DFT results

With harmonic transition-state theory on RPBE//rev-vdW-DF2, we obtain for the surface dissociation step CH3CHCHC(CH3)O* + * → CH3CCHC(CH3)O* + H* on Al/Rh-terminated RhAl(110) a 200 °C forward rate constant, log10(k/s⁻¹) of 5.7, a 300 °C forward rate constant, log10(k/s⁻¹) of 7.1, a 400 °C forward rate constant, log10(k/s⁻¹) of 8.0, a lg(k_rev/s⁻¹) at 300 °C, site-normalised, unit coverages of 7.7 and a log₁₀ of the surface reaction probability per collision from the gas phase at 300 °C of -10.5.
With r2SCAN on HSE06 geometries, we obtain for a Si-site vacancy neighboring interstitial H in zincblende GeSi (an ordered alloy, charge -1, spin 1, about C3v symmetry, nucleus: Ge with 4 Si at 2.40 Å, 4.06 Å from the atom with the most spin, mean of 3 alike) (remark: the isotropic part lacks core polarization) an isotropic component of the germanium-73 hyperfine tensor of -4.05 MHz and a uniaxial part (A∥ − A_iso)/2 of the Ge-73 hyperfine tensor of -0.77 MHz.